{"formula": "rhombohedral LaAlO3", "sg": "R-3c", "case": "Ta on Al's site", "xc": "HSE", "free-to-bound emission linewidth at 300 K (hole capture in charge state +1) [eV]": 0.72}
{"formula": "the (011) surface of non-polar orthorhombic (Pbcn) HfO2", "case": "with water at a chemical potential of -1.0 eV from a free molecule's energy at 0 K, lowest termination found", "xc": "r2SCAN+rVV10", "remark": "not checked against measurements", "water coverage [H2O per nm²]": 7.9}
{"formula": "hydroxyl-covered (0001) face of alpha-Al₂O₃ bearing 15.3 bridged OH groups per square nanometre", "case": "Al atom (in AlBr; bonded to Br, and to 3 O of the surface) of the adsorbed product of the step O-H* + O-AlBr2* → (O)2AlBr* + HBr (earlier: AlBr3 monomer binds at O-H and loses Br as HBr), θ = 0.73 nm⁻²", "xc": "r2SCAN ΔSCF on r2SCAN+rVV10 geometries", "remark": "not checked against measurements; the product may have lower forms", "Al 2p3/2 CLS relative to Al coordinated to 3 Br in an isolated AlBr₃ molecule [eV]": -4.39, "initial-state contribution to the Al 2p3/2 core-level shift relative to Al bonded to 3 Br in gas-phase AlBr₃ [eV]": -3.95, "final-state term of ΔBE(Al 2p3/2) vs. gas-phase AlBr₃ (reference Al bonded to 3 Br) [eV]": -0.44}
{"formula": "S_O near the a-SiO₂/monolayer MoS₂ interface", "case": "2.5 Å into the amorphous SiO2 from interface 2, at a site bonded to 2 Si, Fermi level at the VBM of monolayer MoS2, against orthorhombic S8 and O2 molecules", "xc": "HISS", "remark": "one site in one model; not checked against measurements", "formation energy of the defect with charge q = 0 [eV]": 3.33}
{"formula": "adsorbate-free Cu₂O(111)", "case": "etch step *Cu + *OH + HCl(g) → *Cu-Cl + H2O(g) (HCl turning OH into H2O; once the site has reacted with 1 HCl), periodic slab with a lateral area of 1.24 nm²", "xc": "r2SCAN+rVV10", "remark": "not checked against measurements; other bonds change too; the surface is metastable, as it has a lower form", "adsorption energy E_ads before reaction (negative = exothermic) [eV]": -0.47, "relative energy of the separated products (separated reactants = 0) [eV]": -1.06, "overall reaction energy at the best site identified (reactants and products both separated) [eV]": -1.06, "reaction energy ΔE_r (free reactants to adsorbed products, desorption excluded) [eV]": -1.43, "desorption energy of the gas-phase product [eV]": 0.37}
{"formula": "reaction MoCp2Cl2* → Mo(cyclo[CCHCHCHCH])CpCl2* + H* on Mo(110) precovered with 1.7 (Cp) per nm²", "case": "simulation cell of 1.75 nm² in the surface plane", "xc": "harmonic transition-state theory on rev-vdW-DF2", "remark": "this method missed its lab check on clean surfaces' barriers; the barrier may be too low, as DFT didn't follow the whole path; any barrier to entering the layer is left out; may be too fast, as any rise to the separated fragments isn't counted", "log₁₀ of the reaction probability per gas-surface collision at 300 °C, without blocking by the layer": 0.0}
{"formula": "rock-salt AlN co-doped with 8.33 at.% Mg and 8.33 at.% Sn (cation basis)", "case": "zero pressure, one Al₄₀Mg₄Sn₄N₄₈ SQS", "xc": "r²SCAN", "remark": "not checked against measurements", "cell parameter a [Å]": 4.118}
{"formula": "Si (Fd-3m) with Be on 1.56% of the Si sites (7.7×10²⁰ cm⁻³)", "case": "periodic array of neutral dopants, at the undoped r2SCAN lattice, no spin-orbit coupling", "xc": "r²SCAN", "remark": "the same calculation in HSE06 missed its lab check", "calculated Δ(E_C − E_V) of the pristine host with the same density p of jellium-compensated holes [eV]": 0.032, "optical effective mass of the undoped host with the same number of holes in a jellium background [mₑ]": 0.395, "unscreened plasma frequency ħω_p (undoped host, same hole density, compensating jellium) [eV]": 2.32}
{"formula": "oxidation of the Ge–Ge bond in the germanium cluster model Ge(OH)₂F–GeH₃ by HO₂⁻ in aqueous solution", "case": "1 M etchant, +3 explicit H2O, multi-step oxidation", "xc": "LC-ωPBE-D3(BJ)/SMD//B3LYP-D4", "remark": "this method missed its lab check", "Gibbs free energy of the reactant complex relative to the separated reactants at 25 °C [kJ mol⁻¹]": 6.6, "G(TS1) − G(separated reactants) for Ge–O formation at 25 °C [kJ mol⁻¹]": 14.3, "free energy of the adduct intermediate relative to the isolated reactants at 25 °C [kJ mol⁻¹]": -16.6, "ΔG‡ of TS2 measured from the separated reactants at 25 °C (Ge–O formation with Ge–Ge and O–O scission) [kJ mol⁻¹]": 87.3, "ΔG_PC relative to isolated reactants (T = 25 °C) [kJ mol⁻¹]": -396.3}
{"formula": "the reaction MoBr* + H* → Mo* + HBr* on Mo/Si-terminated tetragonal MoSi2(110)", "xc": "optB88-vdW//rev-vdW-DF2", "remark": "this method puts whole depositions too far uphill", "ΔE_rxn (species adsorbed separately) [eV]": 1.93}
{"formula": "amorphous In-Ga mixed oxide with a molar In-to-Ga ratio of 1:5", "case": "Ga atom (bonded to 4 O at 1.79 to 1.88 Å), quenched structure 6, no defects", "xc": "LAK on r2SCAN geometries", "remark": "such values missed their lab check; a learned potential made the glass", "⁷¹Ga quadrupole coupling C_Q (eQV_zz/h) [MHz]": -14.8}
{"formula": "clean AlAs(001) in its c(4×4)-β reconstruction", "case": "reaction PH2C(CH3)3(g) → PHC(CH3)3* + H* (dissociative adsorption) at the two atoms of one dimer (bare As and bare As), centrally placed dimer of its block, 1.28 nm² slab cell", "xc": "r2SCAN+rVV10", "vibrational zero-point contribution to the energy barrier from the adsorbed state [eV]": -0.10, "ZPE contribution to the barrier height measured from the separated reactants [eV]": -0.10, "zero-point correction to the adsorption energy of the unreacted molecule [eV]": 0.01}
{"formula": "Ar at the Σ17(410)[001] STGB in fcc Cu", "case": "solute swapped for a Cu atom 0.8 Å from the plane of the boundary, one per 0.79 nm² of boundary area", "xc": "r²SCAN", "remark": "this method missed its lab check", "energy change on moving the solute from a substitutional site in bulk Cu to the segregation site [eV]": -1.44}
{"formula": "five-coordinate site of ScF₃(100)", "case": "ligand transfer F* + SiCl4 → Cl* + SiFCl3, which hands Cl to a top Sc atom (originally bonded to 5 F), lateral cell area of 1.62 nm²", "xc": "HSE06-D3(BJ)//r2SCAN+rVV10", "remark": "not checked against measurements", "relative energy of the most stable bound configuration found, referenced to the separated reactants [eV]": -1.24, "ΔE from the most strongly bound state found to the isolated products [eV]": 0.85}
{"formula": "a free-standing (110) film of 10 cation layers cut from rock salt (Fm-3m) ZnO", "case": "2×2 cell, with 3 HF taken up on each face per 51 Å² cell", "xc": "r2SCAN+rVV10", "remark": "not checked against measurements", "effective CN in cation plane 1, numbered from the surface inward and averaged over both faces": 4.2, "effective CN in cation plane 2, numbered from the surface inward and averaged over both faces": 5.9, "effective CN in cation plane 3, numbered from the surface inward and averaged over both faces": 5.9, "effective CN in cation plane 4, numbered from the surface inward and averaged over both faces": 6.0, "effective CN in cation plane 5, numbered from the surface inward and averaged over both faces": 6.0}
{"formula": "wurtzite AlN", "sg": "P6₃mc", "case": "zirconium–vacancy complex (ZrAl–VN), charge -1, spin 1/2, about Cs symmetry, nucleus: Al with 4 N at 1.87 to 1.90 Å, 5.3 Å from the atom with the most spin, mean of 2 alike", "xc": "DD-PBE0 on HSE06 geometries", "net unpaired spin inside the atomic Voronoi polyhedron [electrons]": 0.010}
{"formula": "fluorite CaF₂", "case": "yttrium–fluorine complex (Y(Ca)–Fᵢ), most stable configuration of each charge state", "xc": "DD-r2SCAN", "remark": "not checked against measurements", "relaxation volume for q = +1, E_F at the VBM [Å^3]": 6.1, "relaxation volume at charge +1, Fermi level at the bottom of the conduction band [Å^3]": 17.5}
{"formula": "α-cristobalite SiO2(101) with 4.9 NH2 per nm²", "case": "band of the antisymmetric Si-C stretch of CH3 bonded to Si (mixed with the symmetric Si-N stretch of NH bonded to two Si; the higher in wavenumber of 2 such; one mode per cell) at the reacting site after the step N-H* + SiMe3(NMe2) → N-SiMe3* + HNMe2, 1.6 nm² cell", "xc": "GGA-PBEsol", "remark": "one of several forms of this termination; the product may have lower forms", "average length of the stretching bonds [Å]": 1.875}
{"formula": "InAl₃As₄", "sg": "P-43m", "case": "interstitial boron atom (Bᵢ), ordered alloy, elemental reference states for all atomic chemical potentials", "xc": "HSE", "remark": "a lower state may be missing; not checked against measurements", "formation energy (E_F = E_g/2) [eV]": 3.80, "favored charge state for the Fermi level at the gap center [e]": 1, "formation energy at the VBM for charge state +3 [eV]": 2.57, "formation energy at the VBM for charge state +1 [eV]": 2.73, "formation energy at the VBM for charge state -1 [eV]": 5.60}
{"formula": "vacant O site near the interface of the HfO₂/SiO₂ stack on the (110) face of Si", "case": "0.2 Å deep in a-SiO₂ from interface 1 with the top (110) surface of Si, 2-fold Si-coordinated site", "xc": "HISS", "remark": "one site in one model; shallow levels aren't counted", "Fermi-level-independent charge state within the band gap of Si [e]": 0.00}
{"formula": "SiO2 on Si(110)", "case": "Si dangling bond (backed by three Si, a centre of the Pb family) with added OH near the interface, 0.8 Å into the Si from interface 2", "xc": "r²SCAN", "remark": "one site in one model; this method missed its lab check", "O–H interatomic distance, q = 0 [Å]": 0.967, "harmonic O-H stretch wavenumber, charge state 0 [cm-1]": 3671, "anharmonic O-H stretch wavenumber, charge state 0 [cm-1]": 3446, "harmonic ω(O-D) at charge state 0 [cm-1]": 2672, "O-D stretch frequency including anharmonicity, defect charge 0 [cm-1]": 2553}
{"formula": "SiC", "sg": "F-43m", "case": "O substituting for C at an intrinsic stacking fault (ISF) on (111), q = 0", "xc": "PBEsol on rescaled r2SCAN geometries (VASP)", "remark": "not checked against measurements; the charge may not stay on the guest; a lower structure may be missing", "E_seg at the site nearest the fault plane, negative for binding [eV]": 0.740, "minimum segregation energy among sites near the fault, negative if attractive [eV]": 0.251}
{"formula": "amorphous indium gallium zinc oxide with an atomic ratio of In:Ga:Zn = 2:3:1", "case": "O atom (bonded to 2 In and 1 Ga at 1.81 to 2.12 Å), quenched structure 4, no defects", "xc": "LAK on r2SCAN geometries", "remark": "such values missed their lab check; a learned potential made the glass", "¹⁷O C_Q [MHz]": 4.19}
{"formula": "bare Nb(110) surface", "case": "ordered monolayer of the phosphonic acid C4H11O3P (R-PO(OH)2 → RPO3H* + ½ H2, R = butyl), surface density 3.72 molecules per nm², 2 in each cell", "xc": "optB88-vdW on rev-vdW-DF2 geometries", "remark": "this kind of calculation missed its lab check; such changes were mostly too negative; noisy by about 0.05 eV", "coating-induced work function change [eV]": -2.04}